Simulation summary

crystal; system; method; remark; result
otherwise H-covered Si(001)-2×1; "reaction C2H4(g) → C2H4* (addition to dangling bonds; one C atom bonds to each site) at the two atoms of one dimer (bare Si and bare Si), 2.36 nm² cell"; transition-state theory on HSE06-D3(BJ)//r²SCAN+rVV10 with a ωB97M-V cluster correction; r2SCAN+rVV10 missed its lab check on barriers; "log10 of the rate of crossing the barrier in s⁻¹ (from the gas at 1 Torr, per free site, 400 °C) 4.7; log10 of the rate of crossing the barrier in s⁻¹ (from the gas at 1 Torr, per free site, 600 °C) 4.1; log10 of the rate of crossing the barrier in s⁻¹ (from the gas at 1 Torr, per free site, 800 °C) 3.8; log10 of the rate of crossing the barrier in s⁻¹ (from the gas at 1 Torr, per free site, 1000 °C) 3.6; log10 of the rate constant of crossing the barrier in s⁻¹ (from the adsorbed state, 400 °C) 10.9; log10 of the rate constant of crossing the barrier in s⁻¹ (from the adsorbed state, 600 °C) 11.2"
α-cristobalite SiO2(101) with 4.9 single silanols per nm²; "reaction O-Zr(NEtMe)3* + NH3 → O-Zr(NH2)(NEtMe)2* + HNEtMe (co-reactant's ligand exchange; following O-H* + Zr(NEtMe)4 → O-Zr(NEtMe)3* + HNEtMe; the grafted Zr is bonded to one O and one OH of the surface), 1.63 nm² cell"; transition-state theory on ωB97M-V//r²SCAN+rVV10; "r2SCAN+rVV10 missed its lab check on barriers; a lower path may exist; the products lie above the transition state"; "log10 of the rate of crossing the barrier in s⁻¹ (from the gas at 1 Torr, per free site, 100 °C) 3.7; log10 of the rate of crossing the barrier in s⁻¹ (from the gas at 1 Torr, per free site, 200 °C) 3.2; log10 of the rate of crossing the barrier in s⁻¹ (from the gas at 1 Torr, per free site, 300 °C) 3.0; log10 of the rate of crossing the barrier in s⁻¹ (from the gas at 1 Torr, per free site, 400 °C) 2.8; log10 of the rate constant of crossing the barrier in s⁻¹ (from the adsorbed state, 100 °C) 5.3; log10 of the rate constant of crossing the barrier in s⁻¹ (from the adsorbed state, 200 °C) 6.8"